{"formula": "NbTaCoO6", "sg": "P42nm, tetragonal", "xc": "r2SCAN+U", "hole mass (in the ab plane) [m_e]": 4.3, "hole mass (along c) [m_e]": 11}
{"formula": "In2PbCl4", "sg": "Pbam, orthorhombic", "xc": "r2SCAN+rVV10", "hole mass (along a) [m_e]": 0.40, "hole mass (along c) [m_e]": 0.41, "hole mass (along b) [m_e]": 0.92}